First-principles data

Hf2TiCu4Si4 (Immm, #71) | PET-OMAD-S (machine-learned potential) | volume 14.1 Å³/atom
FeB (Cmcm), Ag substituting for Fe, 1 in 12 | PBEsol+DMFT | largest long-lived d-shell local moment in the paramagnetic state 0.759 μ_B | maximum short-time (τ = 0) d-shell moment 1.843 μ_B
ordered Hf0.75Ti0.25Se2 (P-3m1, #164), P substituting for Se (site 3 of 4), 1 in 24 | rVV10 | DOS near EF (about ±0.4 eV) 0.159 states/eV per atom
ScGeTe3 (P21/m, #11) | rVV10 | formation energy -0.58 eV per atom
TaFeGe (Pnma, #62), (010)-oriented surface, 7.6 Å film | r2SCAN | net spin moment 0.63 μ_B/atom
LiLaC2O6 (C2/c), neutral Li-on-La antisite, 40-atom cell | r2SCAN | mean outward relaxation of the nearest neighbours around the defect 0.030 Å | max. displacement of host atoms 0.162 Å
InGa2Te4 (I-42m, #121), (101)-oriented surface, 10.9 Å film | vdW-DF3-opt1 (remark: doubtful: it includes the strain energy of another functional's geometry) | surface energy σ 0.36 J m⁻²
copper(I) hydride (P63mc, #186), (11-20)-oriented surface, 7.1 Å film | LDA (remark: doubtful: it includes the strain energy of another functional's geometry) | surface energy σ 0.62 J m⁻²
HfTi7C4N4 (R3m), Bi substituting for Ti (site 6 of 7), 4.76% Bi | r2SCAN | a 3.087 Å | c lattice constant 60.52 Å | mean distance between the dopant and its 6 nearest neighbours 2.321 Å | relative change in mean atomic volume 2.973 %
scheelite-type yttrium orthovanadate, neutral missing O atom, 24-atom cell, from the pure elements | HSE06 (remark: doubtful: it includes the strain energy of another functional's geometry) | formation enthalpy 4.47 eV
AlB2-type molybdenum diboride, Nb substituting for Mo, 12.5% Nb | revTPSS | DOS near EF (about ±0.4 eV) 0.479 states/eV per atom
α-zinc orthovanadate, Zr substituting for vanadium, 1 in 4 | r2SCAN (remark: doubtful) | net spin magnetization integrated over the cell 0.981 μ_B